{"formula": "aqueous Ge–O bond-breaking reaction between H2O and Ge(OH)F₂-OSiH₃ (a molecular model of the oxide of SiGe)", "case": "model with 3 extra explicit waters, reacting associatively in pure water", "xc": "LC-ωPBE-D3(BJ)/SMD//B3LYP-D4", "remark": "this method missed its lab check; no saddle was found, so a constrained structure stands in for it; in ωB97M-V/SMD it lies below a neighboring minimum, so is no barrier from that side", "Gibbs free energy of the first transition state (Ge-O bond formation) relative to the separated reactants at 25 °C [kJ/mol]": 18.1}
{"formula": "(010)-oriented β-Ga₂O₃ with a hydroxylated surface, 5.8 terminal and 5.8 bridge-bonded OH per nm²", "case": "reaction OH* + NH3 → NH2* + H2O (surface group's replacement), 1.37 nm² supercell", "xc": "r²SCAN+rVV10", "net Bader charge of the reacting Ga atom at the saddle point [e]": 1.98, "net Bader charge of the reacting O atom at the saddle point [e]": -1.26, "net Bader charge of the reacting N atom at the saddle point [e]": -1.27, "net Bader charge of the reacting H atom at the saddle point [e]": 0.60}
{"formula": "epi-Si₀.₅Ge₀.₅ on (001) Si with no strain relaxation", "case": "interstitial H (charge -1; 7.5 Å into the Si0.5Ge0.5 from the interface; nearest its centre are H at 0.0 Å, Si at 1.6 Å and Si at 2.3 Å) in a stack", "xc": "PBEsol on HSE06 geometries", "remark": "atoms' shifts narrowly missed their lab check; one small model of the interface", "initial-state Si 2p BE with the defect minus that without it, for one atom 1.6 Å from the defect center [eV]": -0.43, "initial-state Si 2p BE with the defect minus that without it, for one atom 2.3 Å from the defect center [eV]": -0.26, "initial-state Si 2p BE with the defect minus that without it, for one atom 2.5 Å from the defect center [eV]": -0.25, "initial-state Ge 2p BE with the defect minus that without it, for one atom 2.6 Å from the defect center [eV]": -0.27, "initial-state Si 2p BE shift due to the defect for the atom with the lower of 2 distinct values 2.6 Å from its center [eV]": -0.41, "initial-state Si 2p BE shift due to the defect for the atom with the higher of 2 distinct values 2.6 Å from its center [eV]": -0.34}
{"formula": "uncovered (110) face of molybdenum", "case": "band of the umbrella of CH3 bonded to Al and Mo (one mode per cell) at the reacting site after the step AlHMe2 → AlMe2* + H*, 1.1 nm² surface cell", "xc": "r²SCAN+rVV10", "remark": "not checked against measurements; the product may have lower forms", "IR intensity per cell from the dynamic dipole normal to the surface [km/mol]": 0.0}
{"formula": "near-interface O interstitial in the m-HfO₂(001)/a-SiO₂ stack", "case": "in m-HfO₂, 0.1 Å from interface 1, coordinated to 1 O for q = +2 and 2 Si for q = -2", "xc": "HSE06", "remark": "one site in one model; a metastable level; includes a wider rearrangement of the stack; the defect moves or rebonds away from this site; not converged with the cell's size; its depth differs with its charge; this method missed its lab check", "trap energy above the monoclinic HfO₂ valence band, +2/+1 transition [eV]": 2.72, "ε(+2/+1) below the conduction band minimum of monoclinic HfO₂ [eV]": 2.96, "E(+2/+1) − EV, with EV of amorphous SiO₂ [eV]": 3.27, "conduction band minimum of amorphous SiO₂ minus the (+2/+1) charge transition level [eV]": 4.20, "trap energy above the monoclinic HfO₂ valence band, +1/0 transition [eV]": 1.37, "ε(+1/0) below the conduction band minimum of monoclinic HfO₂ [eV]": 4.31}
{"formula": "reaction HfH(cyclo[CCHCHCHCH])(NH)Cl* → HfH(cyclo[CCHCHCHCH])Cl* + NH* on Hf/N-terminated HfN(100)", "xc": "rev-vdW-DF2", "remark": "this method missed its lab check", "forward activation barrier from the adsorbed reactant [eV]": 1.63}
{"formula": "bilayer of GaSe-type Ga2SSe (Se-Ga-Ga-S from the bottom) on HfS2 in AbC BaaB stacking", "case": "bottom-up stacking notation, uppercase anions, strained into a commensurate 1×1 cell", "xc": "LDA", "remark": "not checked against measurements", "valence band maximum with respect to the top-surface vacuum level [eV]": -6.233, "CBM vs. vacuum (top surface) [eV]": -5.640}
{"formula": "O₃ on unpassivated Ge(111) (2×2) with adatoms and rest atoms", "case": "coverage 0.60 per nm², reacted: split into O2 (on Ge) and O (on Ge), 1 O-O bond opened", "xc": "rev-vdW-DF2//r²SCAN+rVV10", "remark": "the same calculation in r2SCAN+rVV10 missed its lab check; other products may be lower", "reactive adsorption energy E_ads vs. gas-phase adsorbate (more negative = stronger binding) [eV]": -5.89}
{"formula": "a-GeSe", "case": "reaction Ge-Ge + HF → Ge-F + H-Ge of one molecule with one Ge-Ge bond, one site selected for a low-lying transition state, d(Ge–Ge) = 2.59 Å, attacked Ge with 2 Se and 1 Ge neighbors, leaving Ge with 3 Se and 1 Ge, ∠ at the latter = 107°, 116° and 122° from this bond", "xc": "PBE0-D3(BJ) on r²SCAN+rVV10 geometries", "remark": "a learned potential made the glass", "computed zone-center band gap of the bare supercell before adding the molecule [eV]": 1.97, "computed zone-center band gap of the supercell with the intact molecule next to the reaction site [eV]": 1.93, "computed E_LUMO − E_HOMO at Γ for the TS cell [eV]": 1.93, "computed Eg (supercell, Γ, product state) [eV]": 1.95}
{"formula": "wurtzite AlN", "sg": "P63mc", "case": "Be on Al's site next to Zn on Al's site, charge -1, spin 1/2, about Cs symmetry, nucleus: N with 3 Al at 1.85 to 1.86 Å and 1 Zn at 1.96 Å, 3.32 Å from the atom with the most spin", "xc": "PBEsol on HSE06 geometries", "isotropic ¹⁴N hfcc [MHz]": 0.85, "¹⁴N anisotropic hyperfine constant b (A∥ = a + 2b) [MHz]": 2.31, "¹⁴N quadrupole coupling constant e²qQ/h [MHz]": 0.91, "Voronoi atomic spin population ρ [electrons]": 0.044}
{"formula": "In-Zn-O in the amorphous phase (In:Zn at. ratio 2:1)", "case": "O atom (bonded to 3 In at 2.05 to 2.21 Å), pristine structure from quench run 3", "xc": "r²SCAN with semicore states", "remark": "such values missed their lab check; a learned potential made the glass", "C_Q(¹⁷O) [MHz]": 2.87}
{"formula": "diamond cubic elemental silicon", "case": "(Zn_Si–Cuᵢ) defect complex, spin state with total moment 2 μB for defect charge +1 and 1 μB for defect charge 0", "xc": "DD-r²SCAN", "remark": "the spin is unsure", "(+/0) level relative to the valence band maximum [eV]": 0.05, "(+/0) level's depth below the conduction band minimum [eV]": 1.09}